Simulation summary

With PET-OMat-S (machine-learned potential), we obtain for Y3PdIn2Al3 (P-62m) a shear modulus (Hill average) of 49.66 GPa, a Young's modulus (Hill average) of 121.8 GPa, an elastic constant C11 of 124.9 GPa, an elastic constant C12 of 42.10 GPa, an elastic constant C13 of 49.66 GPa and an elastic constant C33 of 135.2 GPa.

Calculations on Ag$_2$HgGeS$_3$Se (Cm) with DFT-PBEsol yield a shear modulus (Hill average) of 16.46 GPa, a Young's modulus (Hill average) of 45.11 GPa, a Poisson's ratio (Hill average) of 0.370, a longitudinal speed of sound in a polycrystal of 3.667 km/s, a transverse speed of sound in a polycrystal of 1.663 km/s and an elastic Debye temperature of 195.8 K.

Calculations on Zn6GeO8 (Fm-3m) with rigid-ion Morse (force field) yield a shear modulus (Hill average) of 94.59 GPa, a Young's modulus (Hill average) of 237.8 GPa, an elastic constant C11 of 261.8 GPa, an elastic constant C12 of 113.7 GPa, an elastic constant C44 of 111.4 GPa and a highest zone-centre vibration of the computed cell of 829.3 cm⁻¹.

Calculations on NaAgC$_2$ (P4/mmm) with DFT-HSE06 yield a shear modulus (Hill average) of 18.95 GPa, a Young's modulus (Hill average) of 48.74 GPa, an elastic constant C11 of 40.82 GPa, an elastic constant C12 of 10.53 GPa, an elastic constant C13 of 3.21 GPa and an elastic constant C33 of 348.4 GPa.

Calculations on Rb$_2$TeBr$_4$I$_2$ (I4/m) with DFT (LDA) yield a shear modulus (Hill average) of 7.96 GPa, a Young's modulus (Hill average) of 21.64 GPa, an elastic constant C11 of 40.29 GPa, an elastic constant C12 of 10.52 GPa, an elastic constant C13 of 22.21 GPa and an elastic constant C33 of 46.29 GPa.

Calculations on NbWPtAl$_3$ (R3m) with MACE-MPA-0 (machine-learned potential) yield a shear modulus (Hill average) of 72.74 GPa, a Young's modulus (Hill average) of 194.1 GPa, an energy of mixing from W2PtAl3 and Nb2PtAl3 in the R-3m structure of 6.649 meV/atom, a Poisson's ratio (Hill average) of 0.334, a longitudinal speed of sound in a polycrystal of 5.338 km/s and a transverse speed of sound in a polycrystal of 2.665 km/s.

With SevenNet-0 (machine-learned potential), we obtain for La$_5$ZnPb$_3$ (P6$_3$/mcm) a shear modulus (Hill average) of 9.14 GPa, a Young's modulus (Hill average) of 25.58 GPa, an elastic constant C11 of 61.57 GPa, an elastic constant C12 of 44.00 GPa, an elastic constant C13 of 33.87 GPa and an elastic constant C33 of 47.02 GPa.

With MACE-MPA-0 (machine-learned potential), we obtain for WRuCuNi (Pmmm) a shear modulus (Hill average) of 97.37 GPa, a Young's modulus (Hill average) of 259.3 GPa, an energy of mixing from WRuNi2 and WRuCu2 in the P4/mmm structure of 7.376 meV/atom, a Poisson's ratio (Hill average) of 0.332, a longitudinal speed of sound in a polycrystal of 5.464 km/s and a transverse speed of sound in a polycrystal of 2.743 km/s.

With MACE-MPA-0 (machine-learned potential), we obtain for Zr3GaN (Cmcm) a shear modulus (Hill average) of 76.26 GPa, a Young's modulus (Hill average) of 195.0 GPa, a Poisson's ratio (Hill average) of 0.278, a longitudinal speed of sound in a polycrystal of 5.964 km/s, a transverse speed of sound in a polycrystal of 3.305 km/s and an elastic Debye temperature of 426.3 K.

With MACE-MPA-0 (machine-learned potential), we obtain for La$_9$Co$_2$NiBi$_3$ (P$\bar{3}$m1) a shear modulus (Hill average) of 14.67 GPa, a Young's modulus (Hill average) of 39.19 GPa, a highest zone-centre vibration of the computed cell of 154.0 cm⁻¹, an energy of mixing from La3CoBi and La3NiBi in the Pm-3m structure of -2.171 meV/atom, a Poisson's ratio (Hill average) of 0.336 and a longitudinal speed of sound in a polycrystal of 2.803 km/s.

With SevenNet-l3i5 (machine-learned potential), we obtain for Hf$_6$AlAs$_2$ (P$\bar{6}$2m) a shear modulus (Hill average) of 33.04 GPa, a Young's modulus (Hill average) of 90.82 GPa, an elastic constant C11 of 158.9 GPa, an elastic constant C12 of 103.4 GPa, an elastic constant C13 of 107.2 GPa and an elastic constant C33 of 135.9 GPa.

With MACE-MPA-0 (machine-learned potential), we obtain for Rb$_4$O$_8$ICl$_3$ (Imm2) a shear modulus (Hill average) of 8.66 GPa, a Young's modulus (Hill average) of 22.20 GPa, a highest zone-centre vibration of the computed cell of 791.0 cm⁻¹, an energy of mixing from RbO2Cl and RbO2I in the Cmcm structure of 17.04 meV/atom, a Poisson's ratio (Hill average) of 0.282 and a longitudinal speed of sound in a polycrystal of 2.955 km/s.

With PET-MAD-S 1.6+D3(BJ) (machine-learned potential), we obtain for BiSbSe$_3$ (Cm) a shear modulus (Hill average) of 15.15 GPa, a Young's modulus (Hill average) of 39.40 GPa, a highest zone-centre vibration of the computed cell of 199.7 cm⁻¹, an energy of mixing from Bi2Se3 and Sb2Se3 in the P-3m1 structure of -2.543 meV/atom and a Poisson's ratio (Hill average) of 0.300.

Calculations on ordered In$_{0.2}$Al$_{0.8}$P (I$\bar{4}$) with PET-OMat-S (machine-learned potential) yield a shear modulus (Hill average) of 43.70 GPa, a Young's modulus (Hill average) of 110.2 GPa, an elastic constant C11 of 126.1 GPa, an elastic constant C12 of 47.32 GPa, an elastic constant C13 of 57.15 GPa and an elastic constant C33 of 117.5 GPa.

With PET-OMat-S (machine-learned potential), we obtain for FeCo$_6$Ni$_5$ (Immm) a shear modulus (Hill average) of 88.03 GPa, a Young's modulus (Hill average) of 227.3 GPa, a Poisson's ratio (Hill average) of 0.291, a longitudinal speed of sound in a polycrystal of 5.785 km/s, a transverse speed of sound in a polycrystal of 3.142 km/s and an elastic Debye temperature of 470.6 K.

Calculations on Y3LuS4Te2 (C2) with PET-OMat-S (machine-learned potential) yield a shear modulus (Hill average) of 22.77 GPa, a Young's modulus (Hill average) of 58.73 GPa, a highest zone-centre vibration of the computed cell of 310.5 cm⁻¹, an energy of mixing from Lu2S2Te and Y2S2Te in the Immm structure of 1.157 meV/atom, a Poisson's ratio (Hill average) of 0.289 and a longitudinal speed of sound in a polycrystal of 4.099 km/s.

Calculations on VWGeSi3 (P4mm) with MACE-MPA-0 (machine-learned potential) yield a shear modulus (Hill average) of 140.3 GPa, a Young's modulus (Hill average) of 344.2 GPa, an elastic constant C11 of 351.6 GPa, an elastic constant C12 of 143.1 GPa, an elastic constant C13 of 113.8 GPa and an elastic constant C33 of 447.9 GPa.

With MACE-MPA-0 (machine-learned potential), we obtain for MnCoFe$_3$Ni$_3$ (I4mm) a shear modulus (Hill average) of 69.63 GPa, a Young's modulus (Hill average) of 180.8 GPa, a highest zone-centre vibration of the computed cell of 256.3 cm⁻¹, an energy of mixing from Mn2Fe3Ni3 and Co2Fe3Ni3 in the P4mm structure of 17.29 meV/atom, a Poisson's ratio (Hill average) of 0.298 and a longitudinal speed of sound in a polycrystal of 5.415 km/s.

With PET-OMAD-S (machine-learned potential), we obtain for Au$_2$InSn (Pmmn) a shear modulus (Hill average) of 21.90 GPa, a Young's modulus (Hill average) of 60.48 GPa, a Poisson's ratio (Hill average) of 0.381, a longitudinal speed of sound in a polycrystal of 3.104 km/s, a transverse speed of sound in a polycrystal of 1.363 km/s and an elastic Debye temperature of 163.3 K.

Calculations on Cs4Rb4Te3Se (I4mm) with DFT-PBEsol yield a shear modulus (Hill average) of 5.20 GPa, a Young's modulus (Hill average) of 13.72 GPa, a highest zone-centre vibration of the computed cell of 89.10 cm⁻¹, an energy of mixing from CsRbTe and CsRbSe in the P4/nmm structure of 4.108 meV/atom, a Poisson's ratio (Hill average) of 0.320 and a longitudinal speed of sound in a polycrystal of 2.323 km/s.

Calculations on FePd$_3$Cu (C2/m) with EAM (force field) yield a shear modulus (Hill average) of 48.56 GPa, a Young's modulus (Hill average) of 133.0 GPa, a Poisson's ratio (Hill average) of 0.369, a longitudinal speed of sound in a polycrystal of 4.689 km/s, a transverse speed of sound in a polycrystal of 2.133 km/s and an elastic Debye temperature of 299.6 K.

With MACE-MPA-0 (machine-learned potential), we obtain for AuTlS2 (P4/mbm) a shear modulus (Hill average) of 5.34 GPa, a Young's modulus (Hill average) of 14.75 GPa, an elastic constant C11 of 26.79 GPa, an elastic constant C12 of 13.93 GPa, an elastic constant C13 of 9.59 GPa and an elastic constant C33 of 81.33 GPa.

Calculations on Ta2SnO6 (C2/m) with MACE-MPA-0 (machine-learned potential) yield a shear modulus (Hill average) of 45.66 GPa, a Young's modulus (Hill average) of 119.8 GPa, a Poisson's ratio (Hill average) of 0.312, a longitudinal speed of sound in a polycrystal of 4.848 km/s, a transverse speed of sound in a polycrystal of 2.534 km/s and an elastic Debye temperature of 342.5 K.

Calculations on LaScPd$_{10}$Ge$_4$ (C2/m) with PET-MAD-S 1.6 (machine-learned potential) yield a shear modulus (Hill average) of 41.40 GPa, a Young's modulus (Hill average) of 112.4 GPa, a highest zone-centre vibration of the computed cell of 264.6 cm⁻¹, an energy of mixing from ScPd5Ge2 and LaPd5Ge2 in the Immm structure of 3.676 meV/atom, a Poisson's ratio (Hill average) of 0.357 and a longitudinal speed of sound in a polycrystal of 4.474 km/s.